Computed values

r²SCAN predicts that Ba8HfTi7O24 in I4/mmm has a ρ of 6.39 g/cc, a decomposition energy ΔEd (compound minus competing phases) of 11 meV atom⁻¹ and an E_coh of 6.52 eV/atom. r2SCAN+rVV10 gives Ni2Ir in Cmcm a ρ of 14.56 g/cc, a decomposition energy ΔEd (compound minus competing phases) of 50 meV atom⁻¹, an E_coh of 5.77 eV/atom and a DOS(EF) of 1.29 per eV per atom. r²SCAN gives Li5SnP3 in C2/c a ρ of 2.56 g/cc, a decomposition energy ΔEd (compound minus competing phases) of 42 meV atom⁻¹ and an E_coh of 2.99 eV/atom. r2SCAN+rVV10 gives Rb2InGe4As7 in Cm a ρ of 4.73 g/cc, a decomposition energy ΔEd (compound minus competing phases) of 38 meV atom⁻¹, an E_coh of 3.26 eV/atom and a DOS(EF) of 0.08 per eV per atom.